{"formula": "h-boron nitride", "case": "-1.5% biaxial strain in the (0001) plane", "xc": "DFT (LDA)", "strain-induced change in total energy [meV atom⁻¹]": 14.71, "half-trace of the in-plane stress tensor (compression negative) [GPa]": -18.34}
{"formula": "La2Y2Si3", "sg": "P-6m2", "xc": "PET-OMAD-S (machine-learned potential)", "shear modulus (VRH average) [GPa]": 11.28, "Young's modulus (Voigt–Reuss–Hill average) [GPa]": 31.60, "c11 [GPa]": 73.07, "c12 [GPa]": 61.57, "c13 [GPa]": 34.65, "c33 [GPa]": 76.15}
{"formula": "HfW2S3Se3", "case": "sheet, +0.5% biaxial strain in its plane", "xc": "SevenNet-0 (machine-learned potential)", "wavenumber of the lowest-lying optical phonon at the Brillouin zone centre (negative if imaginary) [1/cm]": 51.26}
{"formula": "cubic silicon carbide (SiC)", "sg": "F-43m, No. 216", "case": "on the lattice of GeC", "xc": "HSE06@PBE", "calculated smallest valence-to-conduction band gap at the same k-point [eV]": 5.536, "experimental value": "unstrained SiC (cubic, F-43m): smallest direct gap = 6.0 eV (300 K)"}
{"formula": "Ni2Al5", "sg": "P63/mmc", "xc": "DFT-PBE", "mean atomic volume [Å³/atom]": 14}
{"formula": "Hf2Zr6Co3Ni", "sg": "C222", "xc": "DFT-PBE", "largest single-site spin moment (m_max) [μ_B]": 0.000}
{"formula": "orthorhombic Rb4Mn3CuF12", "sg": "Amm2, No. 38", "xc": "DFT (r2SCAN)", "net spin moment [Bohr magnetons per atom]": 0.2}
{"formula": "rhombohedral ordered Ga0.4Al0.6As0.8Sb0.2", "sg": "R3m, No. 160", "case": "+1.2% biaxial strain in the (10-10) plane", "xc": "DFT-PBE", "strain-induced change in total energy [meV atom⁻¹]": 2.606, "half-trace of the in-plane stress tensor (compression negative) [GPa]": 1.433}
{"formula": "monoclinic NbAsP", "sg": "Cm, No. 8", "case": "at 8 GPa", "xc": "DFT-PBEsol", "maximum first-shell Nb–neighbour separation r_max [Å]": 3.241, "(V − V_0)/V_0 [%]": -4.707}
{"formula": "tetragonal FeCoB2", "sg": "I-4m2, No. 119", "xc": "WC", "near-Fermi-level density of states (DOS, window half-width ≈ 0.2 eV) [states/eV per atom]": 0.533, "spin polarization near E_F [%]": -46.32, "largest single-site spin moment (m_max) [μ_B]": 1.598}
{"formula": "tetragonal BaPbHf2O6", "sg": "P4/mmm, No. 123", "case": "-0.8% biaxial strain in the (001) plane", "xc": "DFT-PBE", "CBM effective mass [m_e]": 0.65}
{"formula": "orthorhombic HfTi2Ta3N6", "sg": "Pmm2, No. 25", "case": "+1.5% uniaxial strain along [001], other dimensions held", "xc": "CHGNet 0.3.0 (machine-learned potential)", "strain-induced change in total energy [meV atom⁻¹]": 2.132, "stress along the uniaxial loading direction (positive for tension) [GPa]": 4.326}
{"formula": "hexagonal Ge5C", "sg": "P-62m, No. 189", "xc": "DFT-PBEsol", "near-Fermi-level density of states (DOS, window half-width ≈ 0.4 eV) [states/eV per atom]": 0.085}
{"formula": "monoclinic ordered Zr0.25Hf0.75Si", "sg": "Pm, No. 6", "case": "-2.4% biaxial strain in the (001) plane", "xc": "PET-OMat-S (machine-learned potential)", "strain-induced change in total energy [meV atom⁻¹]": 17.04, "half-trace of the in-plane stress tensor (compression negative) [GPa]": -6.655}
{"formula": "trigonal CoZnTe2", "sg": "P-3m1, No. 164", "case": "+1.5% uniaxial strain along [11-20]", "xc": "RPBE", "near-Fermi-level density of states (DOS, window half-width ≈ 0.2 eV) [states/eV per atom]": 0.750, "mean Fermi velocity ⟨v_F⟩ [10⁵ m/s]": 3.971, "strain-induced change in total energy [meV atom⁻¹]": 1.222, "stress along the uniaxial loading direction (positive for tension) [GPa]": 1.223}
{"formula": "trigonal WNbS3Se", "sg": "P3m1, No. 156", "xc": "LDA+SOC", "calculated bandgap energy [eV]": 0.0}